Simulation summary

NaIn3 [Pm-3m, no. 221], point defect Va_In⁰, supercell size: 32 atoms, chemical potential limit: In-rich by LDA (remark: doubtful: it includes the strain energy of another functional's geometry) => defect formation energy 0.70 eV